formula  symmetry  system  theory  result
GeCdSeTe  P-6m2, no. 187  -  rev-vdW-DF2  density 5.133 g/cm^3; average nearest-neighbour interatomic distance 2.701 Å; a-axis lattice constant 4.703 Å; unit-cell parameter c 13.23 Å; mean distance between the cadmium site and the 3 closest atoms 2.758 Å
cubic rubidium zinc fluoride  -  -  r2SCAN  me* 0.44 m_0
Mg2SnSiO6  R3, no. 146  +1.5% biaxial strain parallel to (0001)  PBE  a-axis lattice constant 5.162 Å; unit-cell parameter c 13.67 Å; density 4.600 g/cm^3; average nearest-neighbour interatomic distance 1.911 Å; shortest center-to-vertex distance in the O coordination polyhedron 1.805 Å; longest O–X distance (X = first-shell neighbor) 2.180 Å
V3B4  Immm  +1.6% biaxial strain in the (001) plane  r2SCAN  mean density of states in a window of roughly ±0.2 eV centred on EF 0.399 states/eV per atom; E_strained − E_unstrained 8.782 meV per atom; mean biaxial stress (tension positive) 10.34 GPa